Computed values

With rev-vdW-DF2 on r2SCAN+rVV10 geometries, we obtain for lone Co atom on a substrate-free pristine GaSe single layer (remark: the same calculation in r2SCAN+rVV10 missed its lab check) a depth of the deepest binding site below the free-atom energy (positive if bound) of 3.81 eV and an energy of the transition state for crossing the sheet, with the free atom as zero of -2.31 eV. Calculations on one Bi atom on freestanding graphene with a single C vacancy surrounded by 3 substitutional N atoms in place of its rim atoms with RPBE on r2SCAN+rVV10 geometries (remark: not checked against measurements; assumes that the spin changes freely) yield a barrier to cross the sheet from its landing position of 5.28 eV. Calculations on the gas-phase dissociation C6H5F → C6H4F (SMILES Fc1[c]cccc1) + H (parent molecule: fluorobenzene) with CCSD(T)//ωB97X-D3(BJ) (remark: not checked against measurements) yield an energy required to break the bond at T = 0 K of 4.91 eV. Calculations on the I1 stacking fault on (0001) in zirconium (P6₃/mmc, no. 194) (under 3% compressive strain along the plane's normal, counting the work against that constant stress) with RPBE on r2SCAN geometries (remark: not checked against measurements) yield a planar fault energy of 164 mJ/m².